When Ti2PbBaO6 in Pmm2 (+0.8% biaxial strain in the (010) plane) is calculated with PBEsol, the unit-cell edge length a is 3.965 Å, the cell length b is 7.815 Å, the c-axis length is 4.123 Å, the crystal density is 6.970 g/cm^3, the mean nearest-neighbour (NN) spacing is 2.041 Å and the distance from lead to the closest atom in its first coordination shell is 2.509 Å.

We ran PBE on a nanosheet of Sb4S3Se3 (-1% biaxial strain in its plane) (remark: doubtful) and found that its valence band maximum below the vacuum level is 5.49 eV.

When CsH2AsO4 in P2_1 is calculated with PBE, the total (electronic + ionic) dielectric constant is 6.6. Experimentally, CsH2AsO4 (I-42d) has a static permittivity of 61 (single crystal, along a, unclamped).

When TiSc3N4 in Pm-3m is calculated with PBEsol, the mean atomic volume is 10.6 A^3/atom.

When CaCu5-type Cu5Sr is calculated with vdW-DF-cx (remark: doubtful: it includes the strain energy of another functional's geometry), the E_form is -0.06 eV/atom.

When Al is calculated with LDA, the K_0 is 94 GPa. Experimentally, it has a bulk modulus of 72.2 GPa (fcc, 298 K).

We ran LDA on L10 FeNi in P4/mmm and found that its min. optical phonon freq. at Γ (imag. as negative) is 228.4 cm^-1.

When Cs2FCl in R-3m (+2.4% biaxial strain in the (0001) plane) is calculated with PBE+D3, the energy relative to the unstrained structure is 2.568 meV per atom and the average in-plane stress (tensile positive) is 0.464 GPa.

When Si-XII is calculated with PBEsol (remark: doubtful), the Debye characteristic temperature from elastic data is 625.2 K. In the lab, Si (cubic, Fd-3m) shows a Debye temperature of 645 K (single crystal).

When La2ScInO6 in P21/c (-1.2% biaxial strain in the (001) plane) is calculated with MACE-MPA-0 (machine-learned potential), the mean atomic volume is 13.8 A^3/atom.

When MoB4 in Immm (+1% biaxial strain in the (001) plane) is calculated with r²SCAN, the density of electronic states g(E) within roughly 0.2 eV on either side of the Fermi level is 0.080 states/eV per atom.

We ran SCAN on MoW2O9 in P-3m1 (remark: doubtful: it includes the strain energy of another functional's geometry) and found that its E_form is -2.15 eV/atom.

When Ga2PAs in P3m1 (-3% biaxial strain in the (0001) plane) is calculated with LDA, the energy relative to the unstrained structure is 24.15 meV per atom and the average in-plane stress (tensile positive) is -6.477 GPa.

When Sn2TiS6 in P-3m1 (at 3 GPa) is calculated with r²SCAN+rVV10, the calculated smallest direct gap is 0.576 eV.

When CuAu-I AlGaAs2 (-0.5% biaxial strain in the (001) plane) is calculated with PET-OMAD-S (machine-learned potential), the mean atomic volume is 22.7 A^3/atom.

We ran PBEsol on NbZr2TiSi4 in Pmmm (+1.2% biaxial strain in the (001) plane) and found that its unit-cell edge length a is 3.764 Å, its cell length b is 4.624 Å, its c-axis length is 7.504 Å, its crystal density is 5.538 g/cm^3, its mean nearest-neighbour (NN) spacing is 2.625 Å and its distance from silicon to the closest atom in its first coordination shell is 2.576 Å.

When Cd2AgCCl in Imma (Ima2 order) is calculated with PBE+D3(BJ) (remark: doubtful: it includes the strain energy of another functional's geometry), the E_form is 0.23 eV/atom.

When 4H-SiC (+3% uniaxial strain along [0001]) is calculated with HSE06, the calculated smallest direct gap is 4.302 eV. In the lab, unstrained SiC (3C, F-43m) shows a smallest direct gap of 6.0 eV (298 K).

We ran PET-OMat-S (machine-learned potential) on Ti2Ta2Si3Ge in Pm and found that its Hill shear modulus is 42.15 GPa and its modulus of elasticity (Hill average) is 115.6 GPa.

When TiO2 in P4_2/nmc (on the lattice of ZrO2) is calculated with r²SCAN0, the calculated smallest direct gap is 4.551 eV. When unstrained TiO2 (anatase, I41/amd) is measured, the smallest direct gap is 3.5 eV.

When Al4PAs2Sb in Pm (+2.4% uniaxial strain along [001]) is calculated with LDA, the electron effective mass m* is 0.25 m0.

We ran HSE06 on Ti2HfSr3O9 in P-3m1 (+3% biaxial strain in the (0001) plane) and found that its calculated electronic band gap is 3.46 eV.

We ran r²SCAN on a nanosheet of TaHfS2Te2 (+0.5% biaxial strain in its plane) and found that its mean nearest-neighbour (NN) spacing is 2.602 Å, its thickness excluding van der Waals radii is 3.767 Å, its distance from tellurium to the closest atom in its first coordination shell is 2.820 Å and its longest Te–X distance (X = first-shell neighbor) is 2.870 Å.

When HgCd3Se2Te2 in Pmm2 (-2% biaxial strain in the (001) plane) is calculated with LDA, the unit-cell edge length a is 4.336 Å, the cell length b is 4.339 Å, the c-axis length is 12.74 Å, the crystal density is 6.587 g/cm^3, the mean nearest-neighbour (NN) spacing is 2.673 Å and the distance from tellurium to the closest atom in its first coordination shell is 2.755 Å.